compound; symmetry; case; method; workfunction [eV]
Au3Pt; R-3m; (11-20) slab, 4.3 Å film; PBEsol; 5.18